Ti$_{5}$P$_{2}$ (C2/c) was studied in r²SCAN, where its real part of the relative permittivity at 633 nm equals -0.78 and its optical dielectric constant (imaginary part, 633 nm) equals 24.